Computed values

Q: What does DFT-r2SCAN give for Rh$_2$Cu$_5$ in P$\bar{1}$?
A: The N(E) within ~0.4 eV of E$_F$ is 0.922 states/eV per atom.

Q: What does DFT-HSE06 give for the (100) face of ordered In$_{0.25}$Ga$_{0.75}$ in I4/mmm (4.1 Å thick) (remark: doubtful)?
A: The vacuum work function is 4.02 eV.

Q: What does DFT-r2SCAN give for AuSr₂N(112̄0) surface in R3̄m (3.8 Å slab)?
A: The γ$_{surf}$ is 0.56 J/m2.

Q: What does DFT-HSE06 give for the (100) face of La$_3$PtTe$_2$ in I4/mmm (4.5 Å thick) (remark: doubtful)?
A: The N(E) within ~0.2 eV of E$_F$ is 0.796 states/eV per atom.

Q: What does TM give for the point defect $\mathrm{La_{Ba}}$ (12-fold site) in Ba$_4$As in R$\bar{3}$m (1/28 substitution) (remark: doubtful: it includes the strain energy of another functional's geometry)?
A: The substitution energy is 1.25 eV.

Task: estimate the DFT-PBEsol result for the (001) surface of NaAlSe2 in C2/m (5.6 Å film).
Answer: IP 6.14 eV

Q: What does DFT-r2SCAN give for the point defect $\mathrm{K_{Ce}}$ in CeNi$_2$Al$_3$ in P6/mmm (1/6 substitution)?
A: The unit-cell edge length a is 5.299 angstrom, the unit-cell parameter c is 3.999 angstrom, the avg. dopant–NN distance (18 neighbors) is 3.278 angstrom and the volumetric strain based on volume per atom is 1.267 %.

Task: estimate the DFT-HSE06 result for Ba₂LaRuO₆ in No. 2 (remark: not the ground state).
Answer: calculated maximum gap around the Fermi energy 2.231 eV and calculated energy separation between the highest filled and lowest empty states 2.231 eV